First-principles data

At the MACE-MPA-0 (machine-learned potential) level, PbAl2Si2O8 (No. 147) shows an elastic stiffness constant C44 of 26.70 GPa, a Poisson's ratio (Hill) of 0.311, a longitudinal wave speed cL in a polycrystal of 5.856 km/s, a speed of sound (shear waves, polycrystal) of 3.066 km/s and a Debye temperature ΘD from the average sound velocity of 420.0 K.
According to MACE-MPA-0 (machine-learned potential), Sr2CN2O (R-3m) has an elastic stiffness constant C44 of 10.68 GPa, a Poisson's ratio (Hill) of 0.374, a longitudinal wave speed cL in a polycrystal of 5.015 km/s, a speed of sound (shear waves, polycrystal) of 2.252 km/s and a Debye temperature ΘD from the average sound velocity of 291.4 K.
At the PET-OMat-S (machine-learned potential) level, BaCuInSi2 (No. 119) shows an elastic stiffness constant C44 of 19.15 GPa, a Poisson's ratio (Hill) of 0.348, a longitudinal wave speed cL in a polycrystal of 4.007 km/s, a speed of sound (shear waves, polycrystal) of 1.935 km/s and a Debye temperature ΘD from the average sound velocity of 230.9 K.
At the MACE-MPA-0 (machine-learned potential) level, HfNi4 (No. 87) shows an elastic stiffness constant C44 of 91.84 GPa, a Poisson's ratio (Hill) of 0.331, a longitudinal wave speed cL in a polycrystal of 4.576 km/s, a speed of sound (shear waves, polycrystal) of 2.299 km/s and a Debye temperature ΘD from the average sound velocity of 330.0 K.
At the PET-OMat-S (machine-learned potential) level, Zn2Cu3Ge (No. 166) shows an elastic stiffness constant C44 of 40.63 GPa, a Poisson's ratio (Hill) of 0.333, a longitudinal wave speed cL in a polycrystal of 4.495 km/s, a speed of sound (shear waves, polycrystal) of 2.250 km/s and a Debye temperature ΘD from the average sound velocity of 312.7 K.
At the PET-OMAD-S (machine-learned potential) level, CuGa3As2Se2 (No. 115) shows an elastic stiffness constant C44 of 42.35 GPa, a Poisson's ratio (Hill) of 0.293, a longitudinal wave speed cL in a polycrystal of 4.408 km/s, a speed of sound (shear waves, polycrystal) of 2.383 km/s and a Debye temperature ΘD from the average sound velocity of 282.2 K.
At the PET-MAD-S 1.6 (machine-learned potential) level, zinc germanium dinitride (No. 160) shows an elastic stiffness constant C44 of 78.61 GPa, a Poisson's ratio (Hill) of 0.266, a longitudinal wave speed cL in a polycrystal of 6.812 km/s, a speed of sound (shear waves, polycrystal) of 3.846 km/s and a Debye temperature ΘD from the average sound velocity of 563.8 K.
According to PET-OMat-S (machine-learned potential), NaTlSe2 (No. 166) has an elastic stiffness constant C44 of 16.03 GPa, a Poisson's ratio (Hill) of 0.342, a longitudinal wave speed cL in a polycrystal of 2.790 km/s, a speed of sound (shear waves, polycrystal) of 1.366 km/s and a Debye temperature ΘD from the average sound velocity of 153.4 K.
At the Stillinger-Weber (force field) level, CdZn3S2Te2 (No. 160) shows an elastic stiffness constant C44 of 24.53 GPa, a Poisson's ratio (Hill) of 0.340, a longitudinal wave speed cL in a polycrystal of 4.939 km/s, a speed of sound (shear waves, polycrystal) of 2.434 km/s and a Debye temperature ΘD from the average sound velocity of 278.3 K.
At the MACE-MPA-0 (machine-learned potential) level, Ga5NAs4 (No. 82) shows an elastic stiffness constant C44 of 43.68 GPa, a Poisson's ratio (Hill) of 0.281, a HV (empirical estimate) of 5.046 GPa, a longitudinal wave speed cL in a polycrystal of 4.551 km/s, a speed of sound (shear waves, polycrystal) of 2.512 km/s and a Debye temperature ΘD from the average sound velocity of 303.2 K.
At the PBEsol level, B2 nickel monoaluminide (No. 221) shows an elastic stiffness constant C44 of 128.6 GPa, a Poisson's ratio (Hill) of 0.302, a longitudinal wave speed cL in a polycrystal of 6.790 km/s, a speed of sound (shear waves, polycrystal) of 3.619 km/s and a Debye temperature ΘD from the average sound velocity of 529.9 K. When NiAl (Pm-3m) is measured, the C44 is 116.8 GPa (single crystal) and the Poisson's ratio is 0.313 (298 K).
According to BEEF-vdW, RuPd3 (No. 221) has an elastic stiffness constant C44 of 108.0 GPa, a Poisson's ratio (Hill) of 0.305, a longitudinal wave speed cL in a polycrystal of 4.993 km/s, a speed of sound (shear waves, polycrystal) of 2.646 km/s and a Debye temperature ΘD from the average sound velocity of 355.4 K.
According to SevenNet-0 (machine-learned potential), Ti2IrB2 (No. 127) (remark: doubtful: it relaxed to a cell whose proportions differ from the given one's by over 8%) has an elastic stiffness constant C44 of 134.1 GPa, a Poisson's ratio (Hill) of 0.347, a longitudinal wave speed cL in a polycrystal of 6.421 km/s, a speed of sound (shear waves, polycrystal) of 3.111 km/s and a Debye temperature ΘD from the average sound velocity of 464.7 K.
At the PET-MAD-S 1.6 (machine-learned potential) level, Zn2Ag2Al (No. 139) shows an elastic stiffness constant C44 of 11.73 GPa, a Poisson's ratio (Hill) of 0.386, a longitudinal wave speed cL in a polycrystal of 3.858 km/s, a speed of sound (shear waves, polycrystal) of 1.665 km/s and a Debye temperature ΘD from the average sound velocity of 223.1 K.
At the PET-OMat-S (machine-learned potential) level, LuGaSe2 (R-3m) shows an elastic stiffness constant C44 of 28.34 GPa, a Poisson's ratio (Hill) of 0.235, a longitudinal wave speed cL in a polycrystal of 3.408 km/s, a speed of sound (shear waves, polycrystal) of 2.007 km/s and a Debye temperature ΘD from the average sound velocity of 223.7 K.
According to PET-OMat-S (machine-learned potential), AuIn3As2Te2 (No. 115) has an elastic stiffness constant C44 of 26.80 GPa, a Poisson's ratio (Hill) of 0.312, a longitudinal wave speed cL in a polycrystal of 3.376 km/s, a speed of sound (shear waves, polycrystal) of 1.764 km/s and a Debye temperature ΘD from the average sound velocity of 185.0 K.